clean monoclinic HfO2(001) slab, N atom (in C10H30N5Ta; bonded to 2 C and Ta; one of 3 alike) of reacted Ta(NMe2)5 (split into C8H24N4Ta (on Hf and O) and C2H6N (on Hf)), surface coverage 0.95 nm⁻²
functional: PBEsol ΔSCF on r²SCAN+rVV10 geometries
remark: not checked against measurements; the surface is metastable, as it has a lower form; includes a rearrangement of the slab; other products may be lower
N 1s binding energy shift with respect to N bonded to 2 C and Ta in gaseous pentakis(dimethylamido)tantalum, average of 5 such atoms: 0.52 eV

amorphous GaZnO_x (Ga/Zn = 1/5), Zn atom (bonded to 4 O; 3.64 Å from the defect) at interstitial H (charge -1; as a hydroxyl; nearest metals Zn at 2.4 Å, Zn at 2.5 Å, Zn at 2.5 Å, Zn at 2.8 Å and Zn at 3.1 Å)
functional: LAK on r²SCAN geometries
remark: such values missed their lab check; a learned potential made the glass; it may ionize in a larger cell; metals trap two of the electrons, and in HSE06 such forms are almost never as stable as charge +1; the sign means little, as η is near 1
QCC C_Q for Zn-67: 19.2 MHz